Simulation summary

compound	space group	case	functional	remark	magnetic moment [Bohr magnetons per atom]
Al6Co2IrRh2Ru	#25	Pmm2-type order, 17% pairs of dissimilar atoms	GGA-PBEsol	-	0.01
Co4Pd	#87	-	BEEF-vdW	-	1.40
CdNi5	#189	-	r2SCAN meta-GGA	-	0.46
MnFe11Co4Pd2Ni2	I4mm	on the lattice of MnFe11Pt4Pd2Ni2	r2SCAN meta-GGA	-	2.29
MnTe	P42/mnm	-	HSE06 hybrid DFT	not the ground state	2.50
Au2GdLi	#225	-	r2SCAN+SOC	-	1.87
VPd5	Cmmm	-1.6% biaxial strain in the (100) plane	SOGGA	-	0.06
Cr2ScSi2	#139	-	GGA-PBEsol	not the ground state; doubtful	0.16
C20H16Br4FeS8Se8	#2	biaxially strained by -0.8% in the (010) plane	rVV10	-	0.08
NiSiSm	#109	-	GGA-PBEsol	-	1.87
Mn2O6TiZn	#146	biaxially strained by -1.5% in the (0001) plane	r2SCAN meta-GGA	-	0.20
F2OV	#44	uudd state	B3LYP	-	0.00